| compound | space group | method | result |
|---|---|---|---|
| LaBO3 | Pnma, No. 62 | r2SCAN | occupation n_5d per La atom 1.0; band center ε_5d − E_VBM of occupied La states -2.64 eV; occupation n_4f per La atom 0.2; band center ε_4f − E_VBM of occupied La states -1.62 eV; occupation n_2p per B atom 1.0; band center ε_2p − E_VBM of occupied B states -3.98 eV |
| BiPt8Ca3 | R3m, No. 160 | r2SCAN | Drude plasma frequency 3.28 eV; Fermi velocity v_F (rms) 3.80 ×10⁵ m/s; interconnect figure of merit ρλ 18.7 ×10⁻¹⁶ Ω m²; minimum unscreened plasma frequency 2.78 eV; plasma frequency along the direction where it is highest 3.50 eV; ρλ along the most favorable axis 17.0 ×10⁻¹⁶ Ω m² |
| YScCu2 | P4/mmm | r2SCAN | real part of the dielectric function at 633 nm -1.4; imaginary part of the dielectric constant at a wavelength of 633 nm 7.7 |
| CsTl2BrF2 | P21/m | r2SCAN+rVV10 shifted to the HSE06 gap | zero-frequency electronic refractive index 1.92; optical permittivity ε_opt 3.70; index of refraction n for 589 nm light 2.00; Δn (long-wavelength limit) 0.072; refractive-index anisotropy at 589 nm 0.090; Abbe number V_d 18 |
| ordered Ba0.5Sr0.5PdAs2 | Amm2, No. 38 | r2SCAN | volume-specific absorption cross-section σ_abs/V of a small sphere in H₂O (400–700 nm) 25 μm²/μm³; volume-specific absorption cross-section σ_abs/V of a small sphere in H₂O (700–1350 nm) 7.0 μm²/μm³ |
| Sc2Mg2InGa | P-6m2 | r2SCAN | Mg–Ga nearest-neighbor distance 2.72 Å; Mg–In nearest-neighbor distance 2.72 Å; Sc–Mg nearest-neighbor distance 3.16 Å |
| C7H4AsF7N4S3 | P-1, No. 2 | r2SCAN+rVV10 | ΔH_f -0.60 eV atom⁻¹ |
| Au2NaFr2 | C2/c, No. 15 | r2SCAN | minimum Au–Au interatomic distance 2.92 Å; Na–Au nearest-neighbor distance 3.10 Å; Fr–Au nearest-neighbor distance 3.61 Å |